First-principles data

DD-r2SCAN predicts that a Fe atom occupying a Si lattice site ($\mathrm{Fe_{Si}}$) in orthorhombic Si$_2$N$_2$O [Cmc2$_1$] (lowest-energy structure taken separately for each charge) (remark: the supercell may bias an open shell's anisotropy; not checked against measurements) has a minimum principal component of the elastic dipole tensor, charge state -2, Fermi level at the valence band maximum (positive for expansion) of 9.1 eV, a median eigenvalue of P$_{ij}$ for q = -2 and E$_F$ = E$_v$ (positive = lattice expansion) of 15.4 eV and a highest elastic dipole principal value for the defect with charge -2, Fermi level at the top of the valence band (expansion positive) of 20.9 eV.

DD-PBE0 predicts that an interstitial O$_2$ molecule in amorphous In-Ga-Zn oxide (In:Ga:Zn = 1:3:2) (adjacent to a void, where the charge 0 state is a triplet O$_2$ molecule with no metal bound to either O) (remark: a learned potential made the glass; not checked against measurements, and a related check on crystals missed; one site in one model) has an effective correlation energy U_eff of -0.59 eV.

transition-state theory on rev-vdW-DF2//r2SCAN+rVV10 predicts that the etch step (*N)2(*NH)GeF + HF(g) → (*N)2GeF2···*NH2 (HF adding across the Ge-N back bond (to *NH); Ge in place of the reacting Si atom) on NH$_2$/NH-terminated β-Si$_3$N$_4$(0001) (6.0 NH$_2$/nm², 6.0 NH/nm²) (1.50 nm² supercell) (remark: r2SCAN+rVV10 missed its lab check on barriers; a higher saddle may lie on the way) has a log base 10 of the number of barrier crossings per second per open site from the gas at 250 °C and 1 Torr of -1.1, a log base 10 of the number of barrier crossings per second per open site from the gas at 600 °C and 1 Torr of 0.3, a base-10 logarithm of the first-order rate constant in s⁻¹ for reaction of the adsorbed reactant at 25 °C of -5.0, a base-10 logarithm of the first-order rate constant in s⁻¹ for reaction of the adsorbed reactant at 250 °C of 2.5 and a base-10 logarithm of the first-order rate constant in s⁻¹ for reaction of the adsorbed reactant at 600 °C of 6.5.

rev-vdW-DF2//r2SCAN+rVV10 predicts that the reaction OH* + benzotriazole → C6H4N3* + H2O on amorphous SiO$_2$ with 4.1 OH/nm² (1.45 nm² surface unit cell) (remark: r2SCAN+rVV10 missed its lab check on barriers; one patch of a glass that a learned potential made; the slab has a lower form) has an activation barrier from the adsorbed state of 1.30 eV and a ΔE‡ relative to the separated reactants of -0.09 eV.

transition-state theory on rev-vdW-DF2//r2SCAN+rVV10 gives octylphosphonic acid adsorbed on clean Mo(110) surface (1.54 nm² surface unit cell) (remark: this method missed its lab check on desorption; crowded by its periodic images) an Arrhenius parameter E$_a$ of molecular desorption at 250 °C of 2.17 eV, a log10 of the rate coefficient for molecular desorption in s⁻¹ at 150 °C of -5.3, a log10 of the rate coefficient for molecular desorption in s⁻¹ at 250 °C of -0.3, a log10 of the rate coefficient for molecular desorption in s⁻¹ at 350 °C of 3.1 and a log10 of the rate coefficient for molecular desorption in s⁻¹ at 450 °C of 5.4.

PBE0-D3(BJ)//ωB97X-D3(BJ) predicts that gaseous Ru(CO)3(tBu-dad) (name: tricarbonyl(1,4-di-tert-butyl-1,4-diazabutadiene)ruthenium) (remark: not checked against measurements) has a vertical IP of 6.33 eV, an adiabatic ionisation potential (AIP) of 6.10 eV, a vertical electron affinity (VEA) of 0.69 eV, an adiabatic EA of 1.21 eV and an anion vertical electron detachment energy (VEDE) of 1.58 eV.

HSE06 hybrid DFT gives a N atom occupying an O lattice site neighboring an O monovacancy ($\mathrm{N_{O}}$–$\mathrm{V_{O}}$) in monoclinic ordered Hf$_{0.5}$Zr$_{0.5}$O$_2$ [Pc] (polar orthorhombic phase, Hf and Zr in alternate (001) planes, charge 0, spin 1/2, on the O site with 1 Hf and 2 Zr at a mean 2.11 Å and the O site with 2 Hf and 2 Zr at a mean 2.19 Å, about C1 symmetry, nucleus: Zr with 5 O at 2.04 to 2.26 Å and 1 N at 2.07 Å, 3.93 Å from the atom with the most spin) a f-electron spin density integrated over the atomic PAW sphere of 0.001 electrons.

transition-state theory on r2SCAN-D4//PBE0-D3(BJ) predicts that the gas-phase reaction Bi(OMe)3 → BiH(OMe)2 + HCHO (remark: not checked against measurements) has a base-10 logarithm of the high-pressure limiting rate constant (in s⁻¹) at 200 °C of -3.7, a base-10 logarithm of the high-pressure limiting rate constant (in s⁻¹) at 300 °C of -0.7 and a base-10 logarithm of the high-pressure limiting rate constant (in s⁻¹) at 400 °C of 1.4.

DFT (PBEsol) predicts that ZrO$_2$ (Pca2₁) doped with Ti at 25% of the cation sublattice (cell and ions relaxed to zero stress, single Zr$_{24}$Ti$_8$O$_{64}$ SQS cell) (remark: not checked against measurements; uncertain, as one strain is very soft) has a polycrystalline bulk modulus in the Hill approximation of 134 GPa and a Hill-averaged shear modulus of 83 GPa.

r2SCAN+rVV10 gives a surface Al atom (bonded to 5 O, and to Cl of the adsorbate; 2.0 Å below the adsorbate-free surface's top heavy atom) beside intact adsorbed ZrCl4 on amorphous Al2O3 with 7.2 OH per nm² (coverage 0.90 per nm²) (remark: one small patch, and a learned potential made the glass; the surface is metastable, as it has a lower form; a bond of the surface opens) a smallest bond length d(Al–O) of 1.84 Å, a longest Al–O bond length of 2.09 Å and an aluminum–chlorine bond distance to the adsorbate of 2.35 Å.

r2SCAN + Boltzmann transport with electron-phonon scattering gives TiAl3-type TaPd$_3$ (remark: this method missed its lab check) an electron-phonon resistivity at 295 K along [100] of 8.87 μΩ-cm, a phonon-limited electrical resistivity along c at 295 K of 12.3 μΩ-cm, a 295 K lattice-scattering resistivity ρ$_{ph}$ (harmonic mean over the three principal axes) of 9.78 μΩ-cm and a phonon-limited electron mean free path at 295 K, calculated as ρλ divided by the phonon-limited resistivity of 15.2 nm.

r2SCAN+rVV10 gives polar orthorhombic (Pca21) Hf0.5Zr0.5O2 with Sn on 6.25% of the cation sites ((001) film at -2% biaxial strain, one quasi-random Hf15Zr15Sn2O64 cell) a Sn effective coordination number of 6.7, a mean bond length of tin atoms of 2.106 Å, a Hf effective coordination number of 6.8, a mean bond length of hafnium atoms of 2.117 Å, a Zr effective coordination number of 6.8 and a mean bond length of zirconium atoms of 2.130 Å.